Simulation summary

At the DD-RSH-CAM level, Zn on C's site in C in Fd-3m (remark: further charges may be stable) shows a transition level ε(0/+) measured from the VBM of 1.30 eV, a transition level ε(0/+) measured down from the CBM of 4.28 eV, a transition level ε(-/0) measured from the VBM of 2.19 eV, a transition level ε(-/0) measured down from the CBM of 3.39 eV, a transition level ε(2-/-) measured from the VBM of 3.25 eV and a transition level ε(2-/-) measured down from the CBM of 2.33 eV.
At the HSE06 level, an O self-interstitial in tungsten(VI) oxide (WO3) in No. 113 (remark: The perfect crystal gains by a distortion that a defect or a carrier set off in another calculation, so it is probably unstable at 0 K, and these numbers are for the undistorted form) shows a transition level ε(+/2+) measured from the VBM of 1.25 eV and a transition level ε(+/2+) measured down from the CBM of 1.22 eV.
According to HSE06, an As vacancy in As3In4P in No. 215 has a transition level ε(+/3+) measured from the VBM of 0.10 eV, a transition level ε(+/3+) measured down from the CBM of 0.56 eV, a transition level ε(0/+) measured from the VBM of 0.65 eV and a transition level ε(0/+) measured down from the CBM of 0.00 eV.
At the HSE06 level, Ru on Hf's site in amorphous Hf2Si2O5N2 (mean over sites) (remark: this method failed its lab check in oxides; a learned potential made the glass; the carrier often lies away from the defect) shows a transition level ε(+/2+) measured from the VBM of 0.74 eV, a transition level ε(+/2+) measured down from the CBM of 3.64 eV, a transition level ε(0/2+) measured from the VBM of 0.77 eV and a transition level ε(0/2+) measured down from the CBM of 3.62 eV.
According to DD-RSH-CAM, O vacancy in LaV2O6(IO3) in Pbcm (site 4d at 0.48 1.0 0.25) (remark: further charges may be stable) has a transition level ε(0/2+) measured from the VBM of 2.60 eV, a transition level ε(0/2+) measured down from the CBM of 2.71 eV and a transition level ε(-/0) measured down from the CBM of 1.81 eV.
According to r²SCAN with HSE06 band edges, a W vacancy in strontium magnesium tungstate (Sr2MgWO6) in No. 87 has a transition level ε(3+/4+) measured from the VBM of 0.52 eV.
According to HSE06, interstitial As in In2AsP in I-42d has a transition level ε(0/+) measured from the VBM of 0.91 eV and a transition level ε(0/+) measured down from the CBM of 0.00 eV.
According to r²SCAN with HSE06 band edges, substitutional Hf on the Zn site in indium gallium zinc oxide (ZnInGaO4) in No. 160 (remark: further charges may be stable) has a transition level ε(0/+) measured from the VBM of 2.98 eV.
According to DD-RSH-CAM, a Cu vacancy in copper zinc indium selenide (CuZn2InSe4) in No. 121 has a transition level ε(-/0) measured from the VBM of 0.71 eV and a transition level ε(-/0) measured down from the CBM of 1.30 eV.
At the HSE06 level, substitutional Sb on the Ge site in AgCdCuGeSe4 in No. 82 shows a transition level ε(0/+) measured from the VBM of 0.76 eV and a transition level ε(0/+) measured down from the CBM of 0.05 eV.
At the HSE06 level, Te vacancy in BaCuScTe2Se in Cmcm (remark: further charges may be stable) shows a transition level ε(0/2+) measured from the VBM of 0.75 eV and a transition level ε(0/2+) measured down from the CBM of 0.27 eV.
At the HSE06 level, substitutional In on the Si site in β-silicon triboride (8h site at (0, 0.15, 0.0)) shows a transition level ε(0/+) measured from the VBM of 0.58 eV, a transition level ε(0/+) measured down from the CBM of 1.60 eV, a transition level ε(-/0) measured from the VBM of 1.31 eV and a transition level ε(-/0) measured down from the CBM of 0.87 eV.